{"formula": "BaZnO2", "sg": "Pna21", "xc": "r2SCAN", "calculated density [g/cm^3]": 5.71}
{"formula": "Zn14GaAl", "sg": "P4/mmm, No. 123", "xc": "r2SCAN", "remark": "elastically unstable", "calculated density [g/cm^3]": 7.16}
{"formula": "Ca7Bi3O2", "sg": "Cmmm", "xc": "r²SCAN+rVV10", "calculated density [g/cm^3]": 5.30}
{"formula": "BaBiO2(NO3)", "sg": "Cm, No. 8", "xc": "r2SCAN", "calculated density [g/cm^3]": 5.50}